Calculated properties

compound; system; functional; remark; initial-state O 1s core-level binding energy shift relative to the O average in the defect-free film [eV]; change in the atom's initial-state O 1s binding energy on introducing the defect [eV]
amorphous InGaZnO4; "O atom (bonded to 1 In and 3 Ga; 2.56 Å from the defect) at interstitial H (charge -1; as H on metal; nearest metals In at 1.8 Å, In at 1.8 Å, Ga at 2.7 Å, Ga at 3.1 Å and In at 3.2 Å)"; r2SCAN meta-GGA; "not checked against measurements; a learned potential made the glass; usually not the lowest form at this charge; without the cell's charged background, about 0.2 eV higher per unit of positive charge; with the core hole its sign may differ"; -0.11; 0.14